crystal; symmetry; system; functional; remark; result; experiment
orthorhombic CuSrO2(010); -; -; r2SCAN+U; -; surface energy 0.73 J/m²; -
hexagonal NiHf5Sb3; P6_3/mcm; -; r2SCAN+rVV10; -; "density 12.31 g/cm³; energy above competing phases -1 meV/atom; cohesive energy 5.80 eV/atom; states at Fermi level 0.59 per eV per atom"; -
La3BiSe6; Pnnm; -; r2SCAN+rVV10; -; "binding energy of a hydrogen-like donor 21.4 meV; orbital radius of a hydrogen-like donor 12.4 Å; static permittivity that screens a point charge 27.1"; -
tetragonal CdMgSi2P4; I-4; -; r2SCAN; -; net moment 0.00 μB per atom; -
tetragonal Hf4ScN4; I4/m; -; PBEsol; -; "density 11.87 g/cm³; energy above competing phases 34 meV/atom; states at Fermi level 0.33 per eV per atom"; -
tetragonal HgPd3(112); I4/mmm; -; r2SCAN; -; work function 4.94 eV; -
Pb5Zr2Ti3O15; Amm2; -; HSE06; -; volume 13.6 Å³ per atom; -
LaAuTl2; Cmcm; -; r2SCAN+rVV10; -; "mean surface energy of the equilibrium shape 0.848 J/m²; share of the equilibrium shape on its main form of face 32 %; flatness of the equilibrium shape 1.14; elongation of the equilibrium shape 1.14; sphericity of the equilibrium shape 0.95; formation energy of a 5 nm particle -0.325 eV per atom"; -
SrTiSi2O7; Cmcm; -; DD-r2SCANH with spin-orbit coupling; -; calculated band gap 7.67 eV; -
tetragonal PbCaSe2; P4/mmm; -; r2SCAN+rVV10; -; "shear modulus 31 GPa; Young's modulus 79 GPa"; -
Cd2Ir2O7; Fd-3m; (331) surface; r2SCAN+rVV10; -; surface energy 1.69 J/m²; -
rhombohedral BeCu4Er(10-14); R3m; -; r2SCAN; -; surface energy 1.79 J/m²; -
monoclinic strontium selenite; P2_1/m; -; HSE06; -; energy of formation -1.92 eV per atom; SrSeO3 (phase not stated): formation enthalpy -250.4 kcal/mol (298 K)
orthorhombic TaZr3Si2; Fmm2; -; r2SCAN; -; "density 7.70 g/cm³; energy above competing phases 45 meV/atom; cohesive energy 6.47 eV/atom; states at Fermi level 0.41 per eV per atom"; -
CaMg23Zn8S32; P-42m; -; r2SCANh; -; net moment 0.00 μB per atom; -
Ba3ScBi3; Cmce; Mg on Sc's site; the study of a defect (r2SCAN+rVV10, along one configuration coordinate); -; "width of the defect's emission band at half its height, at 300 K 0.24 eV; defect's Huang-Rhys factor 14.8"; -
HfMoGe; Pnma; -; r2SCAN; -; "density 11.25 g/cm³; energy above competing phases -41 meV/atom; cohesive energy 5.88 eV/atom; states at Fermi level 0.36 per eV per atom"; -
trigonal Zr2HfSe6; P-3m1; -; r2SCAN; -; net moment 0.00 μB per atom; -
tetragonal CdCuF4(100); I4/mcm; -; HSE06, as a correction to r2SCAN+rVV10; -; "ionisation energy by HSE06 9.77 eV; electron affinity by HSE06 at the most stable face 4.62 eV"; -
c-zirconium(IV) nitride; I-43d; -; HSE06; -; calculated least direct gap 1.56 eV; band gap 1.6 eV (cubic (c-Zr3N4))
orthorhombic InCu2Th2; Cmmm; -; PBEsol; -; energy of formation -0.26 eV per atom; -
orthorhombic Ni3Ta2Se8; Pbam; -; r2SCAN+rVV10; -; calculated band gap 0.46 eV; -
trigonal Sc18ZnY8N27(20-21); P3m1; -; r2SCAN; -; surface energy 1.41 J/m²; -
hexagonal Bi3CuZr5; P6_3/mcm; -; r2SCAN+rVV10; -; energy of formation -0.51 eV per atom; -
LaRh2Zn4; P42/mnm; -; r2SCAN; -; "shear modulus 25 GPa; Young's modulus 70 GPa"; -
orthorhombic Pt3Sc2Si5(101); Ibam; -; RPBE; -; adsorption energy of C by RPBE 2.61 eV; -
Ca3Al2N4; C2/c; (101) surface; r2SCAN; -; surface energy 1.17 J/m²; -
tetragonal HgCuAgSiSe4; I-4; -; HSEsol; -; volume 23.4 Å³ per atom; -
rhombohedral terbium monobromide; R-3m; -; r2SCAN+D4; 4f moments left out; net moment 0.00 μB per atom; -
monoclinic Cd16Hg16O31Se; Cm; -; r2SCANh; -; energy of formation -0.81 eV per atom; -
monoclinic Cd2Cs2O3; P2_1/c; -; HSE06; -; calculated band gap 2.12 eV; -
Sc4Bi3Te; Pm-3m; -; r2SCAN; -; energy of formation -0.96 eV per atom; -